Computed values

Calculations on W$_4$MoCAs$_4$ (P3m1) (-2.25% equibiaxial strain in (11$\bar{2}$0)) with PET-MAD-S 1.6 (machine-learned potential) yield an energy relative to the unstrained structure of 18.84 meV atom⁻¹ and a mean in-plane stress σ$_∥$ (positive = tensile) of -8.969 GPa.

Calculations on GeSi$_3$ (P2/m) (+1.6% equibiaxial strain in (001)) with PET-MAD-S 1.6 (machine-learned potential) yield an energy relative to the unstrained structure of 6.020 meV atom⁻¹ and a mean in-plane stress σ$_∥$ (positive = tensile) of 2.841 GPa.

Calculations on Pb$_4$C$_3$Ge (Amm2) (-1% equibiaxial strain in (010)) with PET-MAD-S 1.6 (machine-learned potential) yield an energy relative to the unstrained structure of 1.657 meV atom⁻¹ and a mean in-plane stress σ$_∥$ (positive = tensile) of -1.232 GPa.

With DFT-PBE, we obtain for MgS (P3m1) (+2% biaxial strain in the (0001) plane) an energy relative to the unstrained structure of 5.686 meV atom⁻¹ and a mean in-plane stress σ$_∥$ (positive = tensile) of 1.936 GPa.

Calculations on Sr2ZrSnO6 (P4/m) (+2% biaxial strain in the (001) plane, other dimensions held) with rigid-ion Morse (force field) yield an energy relative to the unstrained structure of 11.29 meV atom⁻¹ and a mean in-plane stress σ$_∥$ (positive = tensile) of 6.247 GPa.

With SevenNet-l3i5+D3(BJ) (machine-learned potential), we obtain for Ga$_2$SeS (P6$_3$mc) (+1% [1$\bar{1}$00] uniaxial strain) an energy relative to the unstrained structure of 0.520 meV atom⁻¹ and an applied uniaxial stress (σ > 0 for tension) of 0.718 GPa.

Calculations on GeSi5 (C2/m) (+3.6% biaxial strain in the (100) plane) with PET-OMat-S (machine-learned potential) yield an energy relative to the unstrained structure of 26.23 meV atom⁻¹ and a mean in-plane stress σ$_∥$ (positive = tensile) of 5.417 GPa.

Calculations on dolomite-type MgCdC$_2$O$_6$ (-0.5% equibiaxial strain in (0001)) with DFT-PBE yield an energy relative to the unstrained structure of 0.438 meV atom⁻¹ and a mean in-plane stress σ$_∥$ (positive = tensile) of -1.087 GPa.

With DFT-PBEsol, we obtain for CdZnGa$_4$O$_8$ (F$\bar{4}$3m) (+1.2% [110] uniaxial strain) an energy relative to the unstrained structure of 0.811 meV atom⁻¹ and an applied uniaxial stress (σ > 0 for tension) of 2.105 GPa.

Calculations on rock-salt barium monotelluride (+2.4% [001] uniaxial strain) with MACE-MPA-0 (machine-learned potential) yield an energy relative to the unstrained structure of 5.086 meV atom⁻¹ and an applied uniaxial stress (σ > 0 for tension) of 1.462 GPa.

With DFT-PBEsol, we obtain for Al$_2$AsSb (R3m) (-3% [0001] uniaxial strain) an energy relative to the unstrained structure of 7.836 meV atom⁻¹ and an applied uniaxial stress (σ > 0 for tension) of -3.148 GPa.

With PET-OMat-S (machine-learned potential), we obtain for Ti$_3$Pt$_2$NiGe$_3$ (I$\bar{4}$m2) (+3.6% (001) biaxial strain, out-of-plane dimension fixed) an energy relative to the unstrained structure of 40.01 meV atom⁻¹ and a mean in-plane stress σ$_∥$ (positive = tensile) of 9.604 GPa.

With DFT (LDA), we obtain for a 2D sheet of boron nitride (BN) (biaxial strain ε$_∥$ = -1.5%) an energy relative to the unstrained structure of 14.69 meV atom⁻¹ and a mean in-plane stress (σ$_{xx}$ + σ$_{yy}$)/2 (negative in compression) of -5.965 N/m.

Calculations on SnSi$_5$Ge$_6$ (Pmm2) (+0.75% [010] uniaxial strain) with DFT-PBEsol yield an energy relative to the unstrained structure of 0.521 meV atom⁻¹ and an applied uniaxial stress (σ > 0 for tension) of 0.995 GPa.

With PET-OMAD-S (machine-learned potential), we obtain for ZrVTa$_2$Ti$_2$C$_6$ (P3m1) (-2% equibiaxial strain in (0001)) an energy relative to the unstrained structure of 14.11 meV atom⁻¹ and a mean in-plane stress σ$_∥$ (positive = tensile) of -11.12 GPa.

Calculations on AuAg$_2$Cu$_2$In$_7$ (P2) (-1% equibiaxial strain in (001)) with DFT-PBEsol (remark: doubtful) yield an energy relative to the unstrained structure of 1.987 meV atom⁻¹.

Calculations on GeSi$_7$ (Pm) (+2.4% [001] uniaxial strain) with DFT-r2SCAN yield an energy relative to the unstrained structure of 6.385 meV atom⁻¹ and an applied uniaxial stress (σ > 0 for tension) of 4.197 GPa.

Calculations on γ-aluminum trihydride (-1% [100] uniaxial strain) with DFT-PBEsol yield an energy relative to the unstrained structure of 0.255 meV atom⁻¹ and an applied uniaxial stress (σ > 0 for tension) of -0.719 GPa.

With PET-OMAD-S (machine-learned potential), we obtain for Nb$_6$As$_5$P (C2) (+3% (001) biaxial strain, out-of-plane dimension fixed) an energy relative to the unstrained structure of 33.56 meV atom⁻¹ and a mean in-plane stress σ$_∥$ (positive = tensile) of 9.912 GPa.

With MEAM (force field), we obtain for MnFe$_2$Ni$_9$ (P$\bar{3}$m1) (-1.5% equibiaxial strain in (0001)) an energy relative to the unstrained structure of 5.926 meV atom⁻¹ and a mean in-plane stress σ$_∥$ (positive = tensile) of -5.835 GPa.

Calculations on GeSiO$_4$ (C222$_1$) (+1% equibiaxial strain in (010)) with DFT (LDA) yield an energy relative to the unstrained structure of 0.395 meV atom⁻¹ and a mean in-plane stress σ$_∥$ (positive = tensile) of 0.472 GPa.

With GFN1-xTB (tight binding), we obtain for bronze-phase titanium(IV) oxide (+1.6% equibiaxial strain in (001)) an energy relative to the unstrained structure of 4.727 meV atom⁻¹ and a mean in-plane stress σ$_∥$ (positive = tensile) of 4.327 GPa.

With PET-OMAD-S (machine-learned potential), we obtain for corundum-type gallium sesquioxide (-1% [0001] uniaxial strain) an energy relative to the unstrained structure of 0.761 meV atom⁻¹ and an applied uniaxial stress (σ > 0 for tension) of -2.562 GPa.

Calculations on C15 Laves phase TaV$_2$ (-4.5% (001) biaxial strain, out-of-plane dimension fixed) with SevenNet-0 (machine-learned potential) yield an energy relative to the unstrained structure of 95.92 meV atom⁻¹ and a mean in-plane stress σ$_∥$ (positive = tensile) of -24.42 GPa.

With PET-OMat-S (machine-learned potential), we obtain for Ga2AlAs3 (P3m1) (-2.25% biaxial strain in the (0001) plane) an energy relative to the unstrained structure of 11.35 meV atom⁻¹ and a mean in-plane stress σ$_∥$ (positive = tensile) of -3.528 GPa.

With PET-OMat-S (machine-learned potential), we obtain for nickel cobalt sulphide (NiCo$_2$S$_4$) (Fd$\bar{3}$m) (+3% [001] uniaxial strain) an energy relative to the unstrained structure of 5.688 meV atom⁻¹ and an applied uniaxial stress (σ > 0 for tension) of 4.412 GPa.

With MEAM (force field), we obtain for Mn2FeCo3Ni6 (Pmm2) (+1.6% biaxial strain in the (001) plane) an energy relative to the unstrained structure of 4.185 meV atom⁻¹ and a mean in-plane stress σ$_∥$ (positive = tensile) of 3.640 GPa.

With PET-OMat-S (machine-learned potential), we obtain for Cd$_2$ZnTe$_3$ (P3m1) (-2.4% equibiaxial strain in (0001)) an energy relative to the unstrained structure of 8.894 meV atom⁻¹ and a mean in-plane stress σ$_∥$ (positive = tensile) of -1.776 GPa.

With PET-OMAD-S (machine-learned potential), we obtain for Mg$_2$CdO$_3$ (C2/m) (+1.5% (100) biaxial strain, out-of-plane dimension fixed) an energy relative to the unstrained structure of 5.006 meV atom⁻¹ and a mean in-plane stress σ$_∥$ (positive = tensile) of 4.795 GPa.

With DFT-PBE, we obtain for ZrNiAl (P$\bar{6}$2m) (+2% equibiaxial strain in (11$\bar{2}$0)) (remark: doubtful) an energy relative to the unstrained structure of 7.939 meV atom⁻¹.

With DFT-r2SCAN, we obtain for Co4GeSi3 (R3) (+2% uniaxial strain along [11-20], other dimensions held) an energy relative to the unstrained structure of 4.927 meV atom⁻¹ and an applied uniaxial stress (σ > 0 for tension) of 7.138 GPa.

Calculations on Sr$_2$ZrRuO$_6$ (C2/m) (+1.5% [100] uniaxial strain) with MACE-MPA-0 (machine-learned potential) yield an energy relative to the unstrained structure of 1.516 meV atom⁻¹ and an applied uniaxial stress (σ > 0 for tension) of 2.416 GPa.